First-principles data

## Ag<sub>3</sub>Sc<sub>2</sub>GeSe<sub>6</sub> in C2/m
r²SCAN results
Drude plasma frequency: 1.85 eV
rms Fermi velocity ⟨v_F²⟩^(1/2): 3.57 ×10⁵ m/s
ρ·λ: 56.0 ×10⁻¹⁶ Ω m²
minimum unscreened plasma frequency: 1.60 eV
highest plasma frequency ω<sub>p</sub> in any direction: 2.19 eV
ρ × λ (best axis): 42.2 ×10⁻¹⁶ Ω m²